At the DFT (LDA) level, Sr substituting for K in K2CaC2O6 (space group R-3m) (25% Sr) shows a M_tot per cell of 1.002 μB and a max. atomic spin moment m_s of 0.146 μB. At the PBE+D3 level, N replacing O (N_O) in SrCu2O2 (space group I4_1/amd, #141) (N doping level: 12.5%) shows a M_tot per cell of 0.940 μB and a max. atomic spin moment m_s of 0.281 μB.